First-principles data

With r2SCAN+U, we obtain for RbAg2FeV2O8 in P-3 a Pugh ratio (K/G) of 2.72, a P-wave velocity VP of 5.30 km/s, a transverse speed of sound of 2.63 km/s, an average elastic wave velocity vm of 2.95 km/s, a Debye temperature θD of 367 K and a glass limit of κ_lat of 1.0 W/mK.
With r2SCAN, we obtain for La5Bi2O12 in C2/m (remark: metallic, and in good metals electrons carry most of the heat) a Pugh ratio (K/G) of 2.59, a P-wave velocity VP of 5.18 km/s, a transverse speed of sound of 2.61 km/s, an average elastic wave velocity vm of 2.93 km/s, a Debye temperature θD of 341 K and a glass limit of κ_lat of 0.89 W/mK.
Calculations on Pd8GaGe2 in C2/m with r2SCAN (remark: metallic, and in good metals electrons carry most of the heat) yield a Pugh ratio (K/G) of 5.13, a P-wave velocity VP of 4.34 km/s, a transverse speed of sound of 1.71 km/s, an average elastic wave velocity vm of 1.93 km/s, a Debye temperature θD of 233 K and a glass limit of κ_lat of 0.71 W/mK.
With r2SCAN, we obtain for NbAlB4 in No. 191 (remark: metallic, and in good metals electrons carry most of the heat) a Pugh ratio (K/G) of 1.26, a P-wave velocity VP of 9.73 km/s, a transverse speed of sound of 6.04 km/s, an average elastic wave velocity vm of 6.66 km/s, a Debye temperature θD of 958 K and a glass limit of κ_lat of 2.8 W/mK.
With r2SCAN, we obtain for Mn2FePt9 in P4/mmm (remark: metallic, and in good metals electrons carry most of the heat) a Pugh ratio (K/G) of 2.53, a P-wave velocity VP of 4.48 km/s, a transverse speed of sound of 2.28 km/s, an average elastic wave velocity vm of 2.55 km/s, a Debye temperature θD of 309 K and a glass limit of κ_lat of 0.83 W/mK.
With r2SCAN+rVV10, we obtain for Ag(NO3)2 in P21/c a Pugh ratio (K/G) of 2.70, a P-wave velocity VP of 3.53 km/s, a transverse speed of sound of 1.76 km/s, an average elastic wave velocity vm of 1.97 km/s, a Debye temperature θD of 256 K and a glass limit of κ_lat of 0.74 W/mK.
With r2SCAN, we obtain for CaAgPdF6 in No. 15 a Pugh ratio (K/G) of 3.21, a P-wave velocity VP of 3.64 km/s, a transverse speed of sound of 1.71 km/s, an average elastic wave velocity vm of 1.92 km/s, a Debye temperature θD of 232 K and a glass limit of κ_lat of 0.64 W/mK.
With r2SCAN+rVV10, we obtain for C6H8CuIN2 in P21/c a Pugh ratio (K/G) of 2.48, a P-wave velocity VP of 3.46 km/s, a transverse speed of sound of 1.77 km/s, an average elastic wave velocity vm of 1.98 km/s, a Debye temperature θD of 267 K and a glass limit of κ_lat of 0.80 W/mK.